Ag₃PTe₄ (No. 215) by MACE-MPA-0 (machine-learned potential) -> lowest zone-centre optic mode frequency (negative when imaginary) 29.21 cm⁻¹
ZrAg2Ga (Fm-3m) by MACE-MPA-0 (machine-learned potential) -> lowest zone-centre optic mode frequency (negative when imaginary) 109.9 cm⁻¹
Co-Pt-Ni compound Co₂Pt₂Ni₃ (No. 12), +2.4% axial strain along [010] at fixed cross-section by EAM (force field) -> E(ε) − E(0) 4.966 meV atom⁻¹, σ_uniaxial (tensile > 0) 5.531 GPa
Cu₆PNbS₈ (No. 115) by SevenNet-l3i5 (machine-learned potential) -> elastic stiffness coefficient c44 10.83 GPa, Poisson's ratio (Hill) 0.312, isotropic aggregate V_P 3.528 km/s, transverse wave speed c_T in a polycrystalline solid 1.842 km/s, Debye temperature from elastic wave velocities 219.3 K